Within GAM, Mg substituting for In (site 8 of 8) in In8PAs3Sb4 (Pmm2) (1 in 16) (remark: doubtful: it includes the strain energy of another functional's geometry) is found to have a ΔE_sub of 0.69 eV.
TaTi₄N₄ (I4/m, #87) was studied in r2SCAN, where its cell volume per atom equals 10.6 Å³ per atom.
Within r2SCAN, the (001) surface plane of AlNi₄ (I4/m, #87) (t_film = 7.1 Å) is found to have an average nearest-neighbor distance of 2.427 Å, a film thickness (nucleus to nucleus) of 5.360 Å and a min. internuclear distance of 2.417 Å.
A thin (100)-oriented layer of AuTi (thickness ~14 Å, Pt replacing the outermost Au atoms) was studied in HSE12s (remark: doubtful), where its vacuum work function equals 4.20 eV.
As at the Pd position (As_Pd) in NiPdGe (P4/nmm, #129) (1 of 8 replaced) was studied in HSE06, where its ΔE_sub equals 2.85 eV.
Within PBEsol, a neutral Y-on-La antisite in LaYAl2 (Fm-3m) (32-atom cell, from the pure elements) is found to have a defect formation energy of -0.05 eV.
The (11-20) surface of NaScS2 (R-3m) (5.6 Å film) was studied in HSE06, where its ionization energy equals 5.31 eV.
The (112̄0) surface plane of Al₂PtBa (R3m, #160) (t_film = 10.9 Å) was studied in r2SCAN, where its vacuum work function equals 2.97 eV.